crystal & case & theory & remark & result \\
\hline
vacuum-separated HfO2 (111) slab containing 3 cation planes and constructed from the non-centrosymmetric orthorhombic structure (space group Pca2_1) & clean slab with relaxed in-plane lattice vectors, areas from the initial (as-cut) cell, polar axis along [001] & r²SCAN+rVV10 & not checked against measurements & average bond length d_avg of O coordinated to 2 metal atoms at the surface with positive polarization charge 2.01 Å; mean Bader charge qB of μ_2-O at the surface on the positive side of the polarization -1.29 e; average bond length d_avg of O coordinated to 3 metal atoms at the surface with positive polarization charge 2.14 Å; mean Bader charge qB of μ_3-O at the surface on the positive side of the polarization -1.34 e; average bond length d_avg of O coordinated to 4 metal atoms at the surface with positive polarization charge 2.16 Å; mean Bader charge qB of μ_4-O at the surface on the positive side of the polarization -1.33 e \\
reaction CH3N* → CH2N* + H* on Ru/Si-terminated CsCl-type RuSi(110) & - & RPBE//rev-vdW-DF2 & - & activation energy (Ea) relative to the adsorbed reactant state 0.98 eV \\